Simulation summary

Task: estimate the rev-vdW-DF2 result for AlH(CH3)2F on Al/Rh-terminated RhAl(110) (remark: a pose with a barely broken bond is lower; some starts fell apart, so it may be short-lived).
Answer: smallest bond length between Al of the adsorbate and Rh of the surface 2.76 Å, nearest-neighbor distance from adsorbate Al to surface Al 3.02 Å, smallest bond length between F of the adsorbate and Al of the surface 1.85 Å, smallest bond length between H of the adsorbate and Rh of the surface 1.64 Å, intramolecular Al–C bond length of the adsorbed species 1.97 Å and intramolecular Al–F bond length of the adsorbed species 1.85 Å